DFT results

When tungsten at the hafnium position in amorphous O-La-Hf (18.2 at.% La and 18.2 at.% Hf, balance O) (arithmetic mean over sites) is calculated with DFT-r2SCAN (remark: the same calculation in HSE06 failed its lab check; a learned potential made the glass), the (+1/+2) level relative to the valence band maximum is 2.45 eV, the (0/+1) level relative to the valence band maximum is 2.96 eV and the (-1/0) level relative to the valence band maximum is 3.45 eV. We ran DFT-HSE06 on chlorine at the nitrogen position in amorphous Si-N-O (40 at.% N and 20 at.% O, balance Si) (arithmetic mean over sites) (remark: this method failed its lab check in oxides; a learned potential made the glass) and found that its (-1/0) level relative to the valence band maximum is 3.64 eV, its (-1/0) level's depth below the conduction band minimum is 1.04 eV, its (0/+2) level relative to the valence band maximum is 1.95 eV and its (0/+2) level's depth below the conduction band minimum is 2.74 eV.